Simulation summary

At the PBE level, Ti3SnO8 (space group No. 148) (remark: doubtful: the cell and its end members may not have kept one structure) shows an excess enthalpy over a mechanical mixture of Pa-3 SnO2 and Pa-3 TiO2 of 4.523 meV atom⁻¹.